DFT results

According to DFT-HSE06, an Au dopant on a Ti site in macedonite (PbTiO₃) has a shortest Au–O bond length, q = +1 of 1.93 Å, an Au dopant offset from the lattice site at q = +1 of 0.39 Å, a shortest Au–O bond length, q = 0 of 1.98 Å, an Au dopant offset from the lattice site at q = 0 of 0.24 Å, a shortest Au–O bond length, q = -1 of 1.97 Å and an Au dopant offset from the lattice site at q = -1 of 0.26 Å.
At the DFT-r2SCAN level, an Au dopant on a La site in hexagonal La₂O₃ shows a shortest Au–O bond length, q = 0 of 1.99 Å, an Au dopant offset from the lattice site at q = 0 of 1.08 Å, a shortest Au–O bond length, q = -2 of 2.01 Å, an Au dopant offset from the lattice site at q = -2 of 1.07 Å, a shortest Au–O bond length, q = -4 of 2.98 Å and an Au dopant offset from the lattice site at q = -4 of 1.01 Å.
According to DFT-r2SCAN, an Au dopant on an Al site in yttrium aluminum garnet (Y₃Al₅O₁₂) (substitutional on Wyckoff letter d (multiplicity 24), surrounded by 4 oxygen atoms averaging 1.77 Å away) has a shortest Au–O bond length, q = 0 of 1.92 Å, an Au dopant offset from the lattice site at q = 0 of 0.75 Å, a shortest Au–O bond length, q = -1 of 1.97 Å, an Au dopant offset from the lattice site at q = -1 of 0.57 Å, a shortest Au–O bond length, q = -2 of 1.99 Å and an Au dopant offset from the lattice site at q = -2 of 0.60 Å.
According to DFT-r2SCAN, an Au interstitial in cubic Sc₂O₃ (Ia3̄) has a shortest Au–O bond length, q = +5 of 2.01 Å, a shortest Au–O bond length, q = +4 of 2.02 Å, a shortest Au–O bond length, q = +2 of 2.02 Å and a shortest Au–O bond length, q = -1 of 2.29 Å.
At the DFT-HSE06 level, an Au interstitial in zircon-type ZrSiO₄ shows a shortest Au–O bond length, q = +3 of 1.94 Å, a shortest Au–O bond length, q = +2 of 2.01 Å and a shortest Au–O bond length, q = +1 of 2.02 Å.
According to DD-RSH-CAM, interstitial Au in Dy2O3 (Ia-3) (remark: this charge state isn't settled) has a shortest Au–O bond length, q = -2 of 2.46 Å and a shortest Au–O bond length, q = -3 of 2.50 Å.
At the DFT-HSE06 level, interstitial Au in ceria (CeO2) (Fm-3m) shows a shortest Au–O bond length, q = +5 of 2.02 Å, a shortest Au–O bond length, q = +3 of 2.01 Å, a shortest Au–O bond length, q = +1 of 2.43 Å and a shortest Au–O bond length, q = 0 of 2.44 Å.